Computed values

Formula	Space group	System	Method	Result
SnPb3O4	I4mm	Cu substituting for Sn, 1 in 4	r²SCAN+rVV10	cell spin magnetic moment 1 μB; largest local spin magnetic moment μ_spin 0.622 μB
HfN	P63/mmc, hexagonal	-	MS2	average DOS within approximately ±0.2 eV of the Fermi level 0.257 states/eV per atom